First-principles data

formula  space group  system  theory  remark  result
(101) surface of α-cristobalite SiO2 with 4.9 Q³ silanols/nm²  -  band of the O-H stretch of weakly hydrogen-bonded OH bonded to Hf and Si (one mode per cell) at the reacting site after the step Si-O-H* + HfCl4 → Si-O-HfCl3* + HCl (earlier: SiCl4 binds at O-H and loses Cl as HCl, then H2O replaces the grafted group's Cl with OH, releasing HCl (three times)), A_cell = 1.6 nm²  PBEsol  the product may have lower forms  mean length of the stretching bonds 0.988 Å
wurtzite BeO  P63mc  interstitial N, charge -1, no free-carrier scattering, averaged over directions  HSE06 (partly with r²SCAN force constants) + T-matrix and Boltzmann transport  the same calculation in r2SCAN missed its lab check on dopants that give free carriers; the defect's scattering is probably a little low  lattice thermal conductivity at 300 K (1e17 defects/cm³) 382 W/(m K); lattice thermal conductivity at 300 K (1e18 defects/cm³) 375 W/(m K); lattice thermal conductivity at 300 K (1e19 defects/cm³) 325 W/(m K); lattice thermal conductivity at 300 K (1e20 defects/cm³) 164 W/(m K); lattice thermal conductivity at 300 K (1e21 defects/cm³) 50.0 W/(m K)